Simulation summary

- YAlGa2N4 in R3m: optB88-vdW calculated band gap 0.87 eV